Simulation summary

| crystal | case | method | remark | result |
|---|---|---|---|---|
| zinc blende GaN with Si on 6.25% of the cation sites and compensating vacancies on 2.08% of the cation sites | stress-free, one quasi-random Ga44Si3N48 cell | r²SCAN+rVV10 | - | Bader charge of Si (average) 3.14 e; Bader charge of Ga (average) 1.66 e; Bader charge of N (average) -1.72 e |
| Pca2₁ Hf0.5Zr0.5O2 with 6.25% Si on the cation sites | (001) film at -2% biaxial strain, one quasi-random Hf15Zr15Si2O64 cell | r²SCAN+rVV10 | - | Bader charge of Si (average) 3.30 e; Bader charge of Hf (average) 2.73 e; Bader charge of Zr (average) 2.69 e; Bader charge of O (average) -1.37 e |
| silicon-doped HfO2, monoclinic P21/c polymorph, 6.25% cation-site doping | clamped to the polar phase's (111) plane at +3% biaxial strain, in its own lowest orientation, one quasi-random Hf30Si2O64 cell | r²SCAN+rVV10 | - | Bader charge of Si (average) 3.28 e; Bader charge of Hf (average) 2.72 e; Bader charge of O (average) -1.38 e |
| silicon-doped ZrO2, monoclinic P21/c polymorph, 6.25% cation-site doping | clamped to the polar phase's (111) plane at -1% biaxial strain, in its own lowest orientation, one quasi-random Zr30Si2O64 cell | r²SCAN+rVV10 | the monoclinic phase is strongly distorted | Bader charge of Si (average) 3.29 e; Bader charge of Zr (average) 2.69 e; Bader charge of O (average) -1.36 e |